AlCl3 on bare TiO2 anatase (001), molecular adsorption, coverage 0.78 nm⁻²
functional: r2SCAN+rVV10
remark: not checked against measurements; partly dissociated, with a bond stretched by over 18%; the real surface's reconstruction is left out; a bond of the surface opens
Ead referenced to 0.5 Al2Cl6: -3.77 eV

electron ionization of gaseous TeI with loss of a neutral iodine atom to leave Te⁺ + 2e⁻
functional: CCSD(T)//ωB97X-D3(BJ)
remark: not checked against measurements
thermodynamic threshold (T = 0 K): 10.55 eV

InP in F-43m, Ge on In's site at the intrinsic stacking fault on (111), charge +1, relative to its site in the bulk on the polar fault's lower-energy side
functional: r2SCAN (VASP)
remark: not checked against measurements; uncertain by about 0.005 eV from the potential step across the fault
site energy ΔE in a hexagonal (h) stacking environment, 0.4 Å from the centre of the planar defect towards the cation-terminated face: 0.033 eV
segregation energy E_seg (negative if favourable) in locally hexagonal stacking, 3.0 Å from the fault centre on the anion-face side: 0.054 eV
site energy at 3.9 Å from the fault center toward the cation face (cubic stacking): -0.001 eV
site energy at 10.7 Å from the fault center toward the cation face (cubic stacking): 0.000 eV

amorphous oxide of In and Zn in the atomic ratio 1:1, Zn atom (bonded to 4 O at 1.90 to 2.16 Å), pristine, quenched model 2
functional: DFT (r2SCAN)
remark: such values missed their lab check; a learned potential made the glass
nuclear quadrupole coupling constant C_Q of ⁶⁷Zn: 34.9 MHz
electric-field-gradient (EFG) asymmetry η: 0.57